Neutral palladium on the cobalt site in CoPd₆Zn intermetallic (P4/mmm) (cell size N_atoms = 32) was studied in r2SCAN meta-GGA, where its density of states within about 0.4 eV of the Fermi level equals 0.882 states/eV per atom, its spin polarisation near the Fermi level equals -20.74 %, its net spin moment of the cell equals 10.71 μB and its largest spin moment on one atom equals 2.352 μB. Within PBEsol+U, the silver cobalt fluoride AgCoF₄ (Cmmm) (remark: not the ground state) is found to have a lowest optical phonon at the zone centre (negative if imaginary) of 17.01 cm⁻¹.